Computed values

With DFT (r2SCAN), we obtain for YLiO2 (Pnma, No. 62) a B0 of 126 GPa. Calculations on a (001)-oriented surface of RuHfTe4 (Pnma, No. 62) with r2SCAN+rVV10 yield a surface energy σ of 0.67 J/m^2. Calculations on Nb6Ba7O21 (R-3m, No. 166) with r2SCAN+rVV10 yield a theoretical band gap Eg of 0.00 eV. With DFT (r2SCAN), we obtain for Ga3AuAs2Te2 (P-4m2, No. 115) a density ρ of 6.39 g/cc, a decomposition energy (negative if stable) of 51 meV per atom, an E_coh per atom of 3.10 eV/atom and a density of states at the Fermi level of 0.00 per eV per atom. With DFT (r2SCAN), we obtain for a (310)-oriented surface of Bi4Si3Se12 (I-43d, No. 220) (remark: perhaps lowered by a distortion) a surface energy σ of 0.19 J/m^2. Calculations on V2Pt2K2OS7 (Pmn2_1, No. 31) with r2SCAN+rVV10 yield a shear modulus of 7 GPa and a Young's modulus of 18 GPa. Calculations on H in an interstitial position (H_i) in TiGa2Li2GeO8 (P222_1, No. 17) with the study of a defect (r2SCAN, against HSE06's band edges, with one trapped carrier's self-interaction removed) yield a formation energy of the defect with the Fermi level at mid-gap, under growth conditions that favour it of 0.25 eV. With DFT (r2SCAN), we obtain for Al4PbBaO8 (Pmn2_1, No. 31) a B0 of 80 GPa. Calculations on a (001)-oriented surface of Bi6PtRu (Pmn2_1, No. 31) (slab: large) with DFT (r2SCAN) yield a r2SCAN-calculated hydrogen adsorption energy ΔE_H of 0.25 eV, an energy of adsorption of OOH (r²SCAN meta-GGA) of 3.68 eV and a difference in adsorption energy (H minus OOH) at the r2SCAN level of -3.43 eV. Calculations on Zn5GeF12 (C2/m) with hybrid DFT (HSE06) yield a theoretical Eg^SOC of 4.73 eV, a density ρ of 4.67 g/cc and a decomposition energy (negative if stable) of 55 meV per atom. With r2SCAN+rVV10, we obtain for CaPb2S3 (C2/m) a mean atomic volume of 25.2 Å3/atom. Calculations on K2BaV2(PO4)4 (P-1) with r2SCAN+U yield a density ρ of 3.34 g/cc and a decomposition energy (negative if stable) of 22 meV per atom. Calculations on a (10-10)-oriented surface of ZnNi2Mg3La3 (P-62m, No. 189) (no spin) with DFT-PBEsol yield a work function φ of 2.70 eV. With DFT (r2SCAN), we obtain for HfGe7O16 (P2, No. 3) a shear modulus of 20 GPa and a Young's modulus of 41 GPa. Calculations on the (100) surface of MgCdZnF6 (P42nm) with DFT (r2SCAN) yield a surface energy σ of 0.66 J/m^2. With DFT (r2SCAN), we obtain for SnMoO4 (Pnma) a magnetic moment per atom of 0.00 μB per atom. Calculations on FeMoAs2 (P2_1/m, No. 11) with DFT (r2SCAN) yield a formation energy from the elements of -0.20 eV/atom. Calculations on a (001)-oriented surface of ReNb2 (I4/mmm, No. 139) with DFT (r2SCAN) yield a surface energy σ of 3.12 J/m^2. With DFT (r2SCAN), we obtain for Hf3Pb2O8 (C2/m, No. 12) a B0 of 70 GPa. With DFT (r2SCAN), we obtain for a (0001)-oriented surface of TaLiN2 (R-3m, No. 166) (another cut) (remark: may be polar) a surface energy σ of 2.02 J/m^2. With DFT (r2SCAN), we obtain for a (01-12)-oriented surface of Ti3N (R-3c, No. 167) a work function φ of 3.88 eV. Calculations on Ac2C2N (P4/nmm, No. 129) with r2SCAN+rVV10 yield a magnetic moment per atom of 0.00 μB per atom. Calculations on Sn2SbSe6 (P-31m, No. 162) with r2SCAN+rVV10 yield a shear modulus of 15 GPa and a Young's modulus of 39 GPa. With hybrid DFT (HSE06), we obtain for Bi5Lu3O12 (I-43m, No. 217) a theoretical band gap Eg of 3.87 eV.